{"compound": "Li2TeS3", "space_group": "P21/c", "system": "(001) surface, 3.8 Å film", "method": "rMS-RPBEl", "ionization energy [eV]": 5.8}
{"compound": "Zr2N2O", "space_group": "I4/mmm, no. 139", "system": "(101) surface, film 11.3 angstroms in thickness", "method": "r²SCAN+D3(BJ)-ATM+SOC", "ionization energy [eV]": 5.1}
{"compound": "La2NSeF", "space_group": "C2/m, no. 12", "system": "(110) surface, film 11.4 angstroms in thickness", "method": "r2SCAN", "ionization energy [eV]": 4.6}
{"compound": "SrCdAsI", "space_group": "R-3m, no. 166", "system": "nanosheet, 1L", "method": "PBEsol", "ionization energy [eV]": 5.5}
{"compound": "CaPSe3", "space_group": "P21/c, no. 14", "system": "(110) surface, film 9.0 angstroms in thickness", "method": "r2SCAN", "ionization energy [eV]": 5.5}
{"compound": "CrSeBr", "space_group": "P3m1, no. 156", "system": "nanosheet, 2 layers thick", "method": "rVV10", "remark": "doubtful", "ionization energy [eV]": 5.3}
{"compound": "As2O3", "system": "neutral missing oxygen atom (site 2 of 3) in a sheet, 20-atom supercell", "method": "PBEsol", "ionization energy [eV]": 5.3}
{"compound": "RbTlS", "space_group": "P3m1, no. 156", "system": "(11-20) surface, film 4.3 angstroms in thickness", "method": "BLYP+D3", "ionization energy [eV]": 3.0}
{"compound": "Li4BaAs2", "space_group": "R-3m", "system": "(11-20) surface, 11.1 Å film", "method": "r2SCAN", "ionization energy [eV]": 3.7}
{"compound": "Zn2NBr", "space_group": "Pna21, no. 33", "system": "(100) surface, film 15.5 angstroms in thickness", "method": "vdW-DF-cx", "ionization energy [eV]": 5.6}
{"compound": "In2GaAs3", "space_group": "C2221, no. 20", "system": "(110) surface, film 17.0 angstroms in thickness", "method": "PBEsol", "ionization energy [eV]": 4.7}
{"compound": "Cs2SiH6", "space_group": "Fm-3m, no. 225", "system": "(110) surface, film 11.8 angstroms in thickness", "method": "LDA", "ionization energy [eV]": 4.3}
{"compound": "SnGeSiO6", "space_group": "P312, no. 149", "system": "(11-20) surface, film 4.8 angstroms in thickness", "method": "PBEsol", "ionization energy [eV]": 7.8}
{"compound": "LaSbO4", "space_group": "I41/a, no. 88", "system": "(001) surface, film 5.8 angstroms in thickness", "method": "PBEsol", "ionization energy [eV]": 7.0}
{"compound": "Ag2ZnSiO4", "space_group": "I-4", "system": "(100) surface, 9.9 Å film", "method": "MS0", "ionization energy [eV]": 6.2}
{"compound": "In4GaNAs4", "space_group": "I-4, no. 82", "system": "(100) surface, film 18.2 angstroms in thickness", "method": "mBEEF", "ionization energy [eV]": 5.3}
{"compound": "MoSSe", "space_group": "Pmmn, no. 59", "system": "nanosheet, 1L", "method": "LDA", "ionization energy [eV]": 6.0}
{"compound": "MgCN2", "space_group": "R-3m, no. 166", "system": "(11-20) surface, film 9.8 angstroms in thickness", "method": "HSE06", "ionization energy [eV]": 6.2}
{"compound": "SrWO4", "space_group": "Cmc21, no. 36", "system": "(010) surface, film 14.5 angstroms in thickness", "method": "HSE06", "ionization energy [eV]": 7.8}
{"compound": "BaScIrO6", "space_group": "P312, no. 149", "system": "(11-20) surface, film 5.3 angstroms in thickness", "method": "r2SCAN", "ionization energy [eV]": 6.2}
{"compound": "MgHg4STe4", "space_group": "I-4m2, no. 119", "system": "(100) surface, film 4.5 angstroms in thickness", "method": "SG4", "ionization energy [eV]": 5.1}
{"compound": "HgZnTe2", "space_group": "Pmn21, no. 31", "system": "(100) surface, film 6.6 angstroms in thickness", "method": "HISS+SOC", "ionization energy [eV]": 5.6}
{"compound": "MnSb2O6", "space_group": "P-31m, no. 162", "system": "(11-20) surface, film 10.4 angstroms in thickness", "method": "HSE06", "ionization energy [eV]": 7.3}
{"compound": "Li2SiO3", "space_group": "Cmc21, no. 36", "system": "(110) surface, film 4.7 angstroms in thickness", "method": "r²SCAN+D3(BJ)", "ionization energy [eV]": 5.9}
{"compound": "Zr3S2Se4", "system": "neutral missing zirconium atom (next to 4 S and 2 Se) in a sheet, 27-atom supercell", "method": "LDA", "remark": "doubtful", "ionization energy [eV]": 6.4}
{"compound": "Po2Bi2S", "space_group": "R-3m", "system": "sheet, 1 layer", "method": "rev-vdW-DF2", "ionization energy [eV]": 5.1}
{"compound": "InAl4PAs4", "space_group": "Cm", "system": "(010) surface, 4.0 Å film", "method": "rMS-RPBEl", "ionization energy [eV]": 5.6}
{"compound": "CaCuAs", "space_group": "I41md, no. 109", "system": "(110) surface, film 4.3 angstroms in thickness", "method": "PBEsol", "ionization energy [eV]": 3.9}
{"compound": "AgGa2AsSe2", "space_group": "I-4m2, no. 119", "system": "(100) surface, film 8.0 angstroms in thickness", "method": "HSE06", "ionization energy [eV]": 4.8}
{"compound": "Ac2SiBr2", "system": "neutral silicon-on-bromine antisite in a sheet, 35-atom supercell", "method": "HISS", "remark": "doubtful", "ionization energy [eV]": 3.9}
{"compound": "RbScGeCl6", "space_group": "P312, no. 149", "system": "(11-20) surface, film 6.7 angstroms in thickness", "method": "PBEsol", "ionization energy [eV]": 6.9}
{"compound": "MoReS4", "space_group": "Pm", "system": "sheet, 1 layer", "method": "r²SCAN+D3(BJ)", "ionization energy [eV]": 4.9}